DFT-HSE06 run on Ca2Pt5P2 in P4/mmm, Zr substituting for Ca (16-fold site), 1 in 8 finished: DOS near EF (about ±0.4 eV) = 0.198 states/eV per atom
DFT-HSE06 run on tetragonal YRh₃P in I4mm, #107, neutral rhodium vacancy (12-fold site), periodic cell with 25 atoms (remark: doubtful: the average over energy may be far from the value at the Fermi level itself, and can even change the other way) finished: DOS near EF (about ±0.4 eV) = 0.368 states/eV per atom
BEEF-vdW run on LaPtIn3 in I4mm, Sn substituting for In (9-fold site), 1 in 15 finished: DOS near EF (about ±0.4 eV) = 0.489 states/eV per atom
DFT-r2SCAN run on FeCo11Ni3Cu3 in P31m, middle pair finished: DOS near EF (about ±0.4 eV) = 0.767 states/eV per atom, DOS spin polarization near EF = -64.54 %, total spin magnetic moment of the cell = 48.29 Bohr magnetons, largest on-site spin moment = 2.858 Bohr magnetons, defect–defect interaction energy (negative if attractive) = 0.007 eV
DFT-r2SCAN run on orthorhombic PtSi in Pnma finished: DOS near EF (about ±0.4 eV) = 0.238 states/eV per atom
r2SCAN+D3(BJ) run on trigonal TaSn₄S₆Se₄ in P3m1, #156, nitrogen at the sulfur position (site 6 of 6), substituted fraction x = 1/18 finished: DOS near EF (about ±0.4 eV) = 0.281 states/eV per atom
DFT-PBEsol run on L12 NbRh₃, tin at the niobium position, 25% Sn doping finished: DOS near EF (about ±0.4 eV) = 0.703 states/eV per atom
vdW-DF3-opt2 run on Y3AlO in Pm-3m finished: DOS near EF (about ±0.4 eV) = 0.578 states/eV per atom
TM run on triclinic MnAl₁₀Au₂ in P1, #1, closely spaced impurity pair finished: DOS near EF (about ±0.4 eV) = 0.439 states/eV per atom, DOS spin polarization near EF = -22.37 %, total spin magnetic moment of the cell = 1.898 Bohr magnetons, largest on-site spin moment = 1.975 Bohr magnetons
DFT (LDA) run on NbMoSe2Te2 in P-6m2 finished: DOS near EF (about ±0.4 eV) = 0.616 states/eV per atom
DFT-PBEsol run on tetragonal Nb₅W₄ in I4/mmm, #139 finished: DOS near EF (about ±0.4 eV) = 0.749 states/eV per atom
r2SCAN+D3(BJ) run on orthorhombic TiCuAl in Imma, #74, indium at the aluminum position, substituted fraction x = 1/12 finished: DOS near EF (about ±0.4 eV) = 0.509 states/eV per atom, DOS spin polarization near EF = -0.25 %, total spin magnetic moment of the cell = 15.86 Bohr magnetons, largest on-site spin moment = 1.089 Bohr magnetons
DFT-r2SCAN run on PdPtSn in P21/m finished: DOS near EF (about ±0.4 eV) = 0.255 states/eV per atom
DFT-PBEsol run on Ti₂AlC MAX phase finished: DOS near EF (about ±0.4 eV) = 0.394 states/eV per atom
HSEsol run on tetragonal Ca₄CuGa in I422, #97, neutral gallium vacancy, periodic cell with 24 atoms finished: DOS near EF (about ±0.4 eV) = 0.675 states/eV per atom
DFT-PBEsol run on rhombohedral Nb₂Mo₃ in R3̄m, #166, neutral molybdenum vacancy (next to 4 Mo and 4 Nb), periodic cell with 35 atoms finished: DOS near EF (about ±0.4 eV) = 0.687 states/eV per atom